DFT results

Crystal; Space group; Theory; Monolayer thickness between outermost atomic centers [angstrom]; Bulk interlayer spacing [angstrom]; Shortest interlayer contact distance d_min [angstrom]
Sr2RhIr; No. 8; r2SCAN+rVV10; 3.83; 8.14; 4.78
C4H4CdN4O6; No. 14; r2SCAN+rVV10; 6.80; 6.21; 2.23